interstitial hydrogen near the Si(001)/SiO<sub>2</sub> interface (model 2), Δz = 1.9 Å into Si from interface 2, 2 Si bonded in the +1 state, 1 Si in the -1 state
functional: HSE06 hybrid DFT
remark: one site in one model; shallow levels aren't counted
charge state of lowest formation energy with E<sub>F</sub> at the silicon valence band edge: 1 e
equilibrium charge state at E<sub>F</sub> = E<sub>C</sub> in Si: -1 e

loss of F⁻ from InF(NH<sub>2</sub>)<sub>2</sub> on gas-phase electron attachment to leave neutral In(NH<sub>2</sub>)<sub>2</sub>
functional: B2GP-PLYP-D3(BJ)//ωB97X-D3(BJ)
remark: not checked against measurements
thermodynamic energy threshold E<sub>thr</sub> at 0 K: 1.50 eV

reaction Zr(CH3NCH2)(N(CH3)2)3* → Zr(N(CH3)2)3* + CH3NCH2* on Si-terminated ZrSi2(021) (axes c < a < b)
functional: r2SCAN+rVV10//rev-vdW-DF2
remark: the same calculation in rev-vdW-DF2 missed its lab check
barrier height from the adsorbed reactant to the transition state: 1.44 eV

SrOs<sub>2</sub>P<sub>2</sub> (I4/mmm), crystal structure from r2SCAN
functional: HSE06 hybrid DFT
⟨v<sub>F</sub>⟩: 6.57 ×10⁵ m/s

shorted AlN thin-film capacitor (wurtzite structure, (0001) orientation) with TiB<sub>2</sub>(0001) electrodes terminated by titanium, ferroelectric: 8 cation layers, single domain, electrodes: AlB<sub>2</sub>-type TiB<sub>2</sub> strained to the ferroelectric, interfaces: abrupt
functional: TASK on r2SCAN+rVV10 geometries
remark: the same calculation in HSE06 missed its lab check
conduction-band offset from the electrode Fermi level (P away from the interface): 1.36 eV
electron Schottky barrier height with polarization pointing toward the interface: 3.42 eV
φ<sub>Bp</sub> at the interface where P points from the electrode into the film: 4.70 eV
hole Schottky barrier height with polarization pointing toward the interface: 2.64 eV

clean surface of InGaZnO<sub>4</sub> in the amorphous phase, C atom (bonded to 3 H and Al; one of 2 alike) of intact adsorbed AlMe2Cl, θ = 0.86 nm⁻²
functional: r2SCAN ΔSCF on r2SCAN+rVV10 geometries
remark: its lab check passed, but had no case like this; one small patch, and a learned potential made the glass; at best metastable, as a reacted form is lower
C 1s core-level binding energy (CLBE, from the surface's pre-adsorption vacuum level, aligned to one measured peak): 289.00 eV

gas-phase dissociative ionization e⁻ + GeHMeCl → GeMeCl + H⁺ + 2 e⁻
functional: PBE0-D3(BJ)//ωB97X-D3(BJ)
remark: not checked against measurements
thermodynamic energy threshold E<sub>thr</sub> at 0 K: 15.48 eV

dissociation of adsorbed CH<sub>2</sub>CCHCCH into adsorbed CHCCHCCH and H on the Al/Ir-terminated IrAl(110) surface
functional: harmonic transition-state theory on RPBE//rev-vdW-DF2
log10 k<sub>f</sub>(200 °C) in s⁻¹: 8.4
log10 k<sub>f</sub>(300 °C) in s⁻¹: 9.2
log10 k<sub>f</sub>(400 °C) in s⁻¹: 9.8
log10(k<sub>rev</sub>/s⁻¹) at 300 °C, per site at unit coverages: 7.0
log10 of the fraction of gas-phase collisions with the surface that lead to reaction at 300 °C: 0.0

Σ37 (610)[001] symmetric tilt grain boundary in CsCl-type RuAl
functional: r2SCAN + Landauer transport
remark: this method missed its lab check on pure metals' clean boundaries
spin-up areal resistance: 1.21 fΩ m²
RA of the spin-down channel alone: 1.21 fΩ m²

gas-phase electron-impact dissociative ionization Mo(C2H4)(CO)3 + e⁻ → C2H4⁺ + Mo(CO)3 + 2e⁻
functional: B2GP-PLYP-D3(BJ)//ωB97X-D3(BJ)
remark: not checked against measurements
thermodynamic energy threshold E<sub>thr</sub> at 0 K: 11.62 eV

the gas-phase dissociative electron attachment e⁻ + IrOF2 → IrOF + F⁻
functional: ωB97M-V//ωB97X-D3(BJ)
remark: not checked against measurements
thermodynamic energy threshold E<sub>thr</sub> at 0 K: -0.07 eV

F-43m SiGe containing 7.3×10²⁰ cm⁻³ of Bi_Ge defects (3.12% of Ge sites), ordered alloy, neutral dopants in a periodic supercell, undoped r2SCAN lattice parameters, without SOC
functional: LAK on r2SCAN geometries
remark: not checked against measurements
M<sub>rms</sub>·V<sub>cell</sub> for dopant scattering of electrons (q = 0.57 Å⁻¹, states 0.04 eV from E<sub>c</sub>): 34 eV Å³